compound; system; theory; remark; shift of the highest occupied level from its position in the polar Pca2_1 film, using anion alignment [eV]; CBM relative to the polar Pca21 film's CBM, anion-aligned [eV]
polar orthorhombic ZrO₂ (space group 29) with a cation-site Ge fraction of 6.25%; clamped to the polar phase's (001) plane at 0% biaxial strain, in its own lowest orientation, one quasi-random Zr30Ge2O64 cell; HSE06 on r2SCAN+rVV10 geometries; not checked against measurements; 0.00; 0.00